First-principles data

Calculations on trigonal platinum disulfide (space group P-3m1, trigonal) with optB88-vdW (remark: doubtful: it relaxed to a cell whose proportions differ from the given one's by over 8%) yield a formation enthalpy of -0.58 eV atom⁻¹. Measurements on it find a formation enthalpy of -108.8 kJ/mol.